| formula | case | theory | remark | result |
|---|---|---|---|---|
| aqueous Ga(OH)₂(H₂O)-PH₂ + HF reaction (Ga–P cleavage, GaP cluster model) | 4 extra explicit H2O, [etchant] = 1 M, incoming ligand coordinates to the metal first | PBE0-D3(BJ)/SMD//B3LYP-D4 | this method missed its lab check; in ωB97M-V/SMD it lies below a neighboring minimum, so is no barrier from that side; includes the metal's uptake of water; the metal may hold too few waters | G_rel of the 3rd TS (Ga-P bond-breaking step, T = 25 °C, zero at isolated reactants) -14.2 kJ mol⁻¹ |
| Si–O bond cleavage in SiF₃-OGe(OH)₃ (a cluster model of SiGe oxide) by HF and H₃O⁺ in aqueous solution | 1 M pre-complexed etchant, +3 explicit H2O, associative route | PBE0-D3(BJ)/SMD//B3LYP-D4 | this method missed its lab check; in ωB97M-V/SMD it lies below a neighboring minimum, so is no barrier from that side | G(TS3, H transfer) − G(isolated reactants) at 25 °C 27.4 kJ mol⁻¹ |